1. the gas-phase ion-pair formation e⁻ + CoOBr → CoBr⁺ + O⁻ + e⁻: CCSD(T)//ωB97X-D3(BJ) (remark: not checked against measurements) thermochemical threshold energy at 0 K 11.57 eV
2. the gas-phase ion-pair formation e⁻ + HfCp(OMe)3 → Hf(OMe)3⁺ + Cp⁻ + e⁻: PBE0-D3(BJ)//ωB97X-D3(BJ) (remark: not checked against measurements) thermochemical threshold energy at 0 K 8.29 eV
3. gas-phase ion-pair formation e⁻ + FeCpEt(CO) → FeEt(CO)⁺ (rearranged) + Cp⁻ + e⁻: r2SCAN-D4//ωB97X-D3(BJ) (remark: not checked against measurements; a ground state's spin is unsure) thermochemical threshold energy at 0 K 8.91 eV
4. YCl2 + F⁻ channel of DEA to gaseous YFCl2: r2SCAN-D4//ωB97X-D3(BJ) (remark: not checked against measurements) thermochemical threshold energy at 0 K 3.50 eV